Computed values

## β-InSe, Pb dopant on an In site, sublattice concentration 1/16
PBE+D3(BJ) results
remark: doubtful: the moment doesn't fit the electron count, so bands are partly filled on this k-mesh
calculated E_gap (HOMO-LUMO): 0.000 eV

## In2Si2O7 [C2/m, #12], neutral Si vacancy, supercell of 33 atoms
HSE06@PBE results
calculated E_gap (HOMO-LUMO): 1.978 eV
total spin moment per cell: 4 μB
largest single-site spin moment (m_max): 0.618 μB

## titanium tin selenide TiSn2Se6 [P-3m1, #164], In dopant on a Sn site, sublattice concentration 1/8
PBE+D3(BJ) results
calculated E_gap (HOMO-LUMO): 0.000 eV

## Be4TeO7 [F-43m, #216]
HSE06@PBE results
calculated E_gap (HOMO-LUMO): 3.297 eV

## In3P2As [P3m1], Ge substituting for P (site 1 of 2), 25% Ge
r2SCANh results
calculated E_gap (HOMO-LUMO): 0.000 eV

## calcium bismuth arsenide Ca4BiAs [I4mm, #107], Si dopant on an As site, sublattice concentration 1/5
LDA results
remark: doubtful: the moment doesn't fit the electron count, so bands are partly filled on this k-mesh
calculated E_gap (HOMO-LUMO): 0.000 eV

## InAlPSb [P3m1, #156], Mg dopant on an Al site, sublattice concentration 1/9
PBEsol results
calculated E_gap (HOMO-LUMO): 0.000 eV

## indium gallium nitride In2GaN3 [P3m1, #156], Hg dopant on a Ga site (site 1 of 2), sublattice concentration 1/6
LDA results
remark: doubtful: the moment doesn't fit the electron count, so bands are partly filled on this k-mesh
calculated E_gap (HOMO-LUMO): 0.000 eV

## Ga3Al5N3As5 [Cm, #8], neutral N antisite on the As site (site 3 of 5), supercell of 32 atoms
HSEsol results
remark: doubtful: the step to a band edge, which was taken from another method's bands, may not hold here
calculated E_gap (HOMO-LUMO): 0.000 eV

## manganese nickel zinc telluride MnNiZn2Te4 [Pmm2, #25], P dopant on a Te site (next to 2 Mn and 2 Zn), biaxial ε∥ = +2% on (001) ≡ {001}_tet, 25% P
PBE results
remark: doubtful: the moment doesn't fit the electron count, so bands are partly filled on this k-mesh
calculated E_gap (HOMO-LUMO): 0.000 eV

## ordered Cd0.5Zn0.5O [R3m, #160]
PBE+D3(BJ) results
calculated E_gap (HOMO-LUMO): 0.061 eV

## HfSSe [P3m1, #156], Bi dopant on a Se site, 11.1% Bi-doped
PBE+D3(BJ) results
calculated E_gap (HOMO-LUMO): 0.000 eV

## gold silver telluride AuAgTe4 [P2/c, #13], neutral interstitial H, supercell of 24 atoms
r2SCAN results
calculated E_gap (HOMO-LUMO): 0.000 eV

## ordered InAs0.75Sb0.25 [Amm2, #38]
r2SCAN+rVV10 results
calculated E_gap (HOMO-LUMO): 0.000 eV

## ordered Cd0.5Hg0.5S [Pmm2, #25], As dopant on a S site (site 2 of 6), 8.33% As-doped
revPBE+D3(BJ) results
calculated E_gap (HOMO-LUMO): 0.000 eV

## WMoS2Se2 [P3m1, #156], neutral Se vacancy (site 1 of 4), supercell of 36 atoms
PBE+D3(BJ) results
calculated E_gap (HOMO-LUMO): 0.192 eV